First-principles data

formula & symmetry & case & functional & remark & a$_{iso}$(¹⁷O) [MHz] & anisotropic ¹⁷O hyperfine coupling constant b (A∥ = a + 2b) [MHz] & ¹⁷O quadrupole coupling constant [MHz] & η & Voronoi spin population of the atom [electrons] & s-orbital spin population in the atom's PAW sphere [electrons] \\
\hline
quartz (silica) & #154 & point defect Mg$_\text{Si}$, charge -1, spin 1/2, about C1 symmetry, nucleus: O with 1 Si at 1.65 Å and 1 Mg at 2.01 Å, with the most spin & HSE06 & HSE06, which gave the structure, may spread the hole too far & -41.8 & -113 & -12.6 & 0.56 & 0.753 & 0.011 \\